Calculated properties

- CrCs2H6Mg [P-3m1], neutral Cs-site vacancy, vs. pure elements, 30 atoms/cell: PET-OMat-S (machine-learned potential) formation enthalpy 0.3 eV
- GeSi3VW [P4mm], (110) facet, d_slab = 6.8 Å: r2SCAN average nearest-neighbour interatomic distance 2.496 Å, slab thickness between the outermost nuclei 4.998 Å, shortest interatomic distance 2.402 Å
- diamond-cubic germanium: r2SCAN speed of sound (longitudinal, polycrystalline) 5.254 km/s, transverse wave speed cT in a polycrystalline solid 3.235 km/s, Debye temperature ΘD from the average sound velocity 374.4 K; vs experimental value: longitudinal speed of sound = 5400 m/s, or 5.4 km/s, transverse speed of sound = 3.1 km/s (293 K), Debye temperature = 370 K (diamond, 0 K)
- CrAu8Ag2 [P-1], (001) surface, 7.6 Å film: r2SCAN (remark: not the ground state) surface energy γ 1.1 J m⁻²
- Ag2Ba4Ga [R-3m]: r²SCAN+SOC density of states N(E) averaged over approximately EF ± 0.4 eV 0.746 states/eV per atom
- BiO6Sr3 [R-3], substitutional Sb on the Bi site (site 2 of 2), sublattice concentration 1/4: rev-vdW-DF2 density of states N(E) averaged over approximately EF ± 0.4 eV 0.949 states/eV per atom
- FeLiO6Ti2 [R3], neutral O-site vacancy (site 2 of 2), 40-atom simulation cell: r2SCAN (remark: not the ground state) mean radial displacement of the defect's first coordination shell (positive outward) 0.179 Å, maximum host-atom displacement 0.350 Å
- ordered Ga0.5Al0.5As0.125Sb0.875 [Cm], substitutional Sn on the Al site (site 4 of 4), sublattice concentration 1/12: AM05 (remark: doubtful: it includes the strain energy of another functional's geometry) substitution energy E_sub 0.7 eV
- CHf2Rh6 [Fm-3m], (111) facet, d_slab = 18.3 Å: HSE06 (remark: doubtful: it includes the strain energy of another functional's geometry) surface energy γ 2.5 J m⁻²
- B2In3Rh6Sn2 [P-62m], neutral In-site vacancy, 26-atom simulation cell: HSE06 density of states N(E) averaged over approximately EF ± 0.4 eV 0.297 states/eV per atom
- Hf3O8Sn [P-43m]: MACE-MPA-0 (machine-learned potential) ΔHf -3.2 eV/atom
- UCuGe [P-6m2]: PBEsol a 4.086 Å, c-axis length 3.804 Å, volumetric mass density 11.30 g/cc, average nearest-neighbour interatomic distance 2.583 Å, shortest interatomic distance 2.359 Å
- Pb3Th5 [P63/mcm], substitutional Ga on the Pb site, sublattice concentration 1/12: PBEsol substitution energy E_sub 0.0 eV
- Co4InO8 [F-43m], (001) facet, d_slab = 12.2 Å: PET-OMat-S (machine-learned potential) surface energy γ 0.6 J m⁻²
- silicon-III, substitutional Ir, sublattice concentration 1/64: r2SCAN (remark: doubtful) substitution energy E_sub -0.3 eV
- C2Hf3MoSi2 [P3m1], neutral Hf-site vacancy (site 3 of 3), 32-atom simulation cell: HSE12 density of states N(E) averaged over approximately EF ± 0.4 eV 0.293 states/eV per atom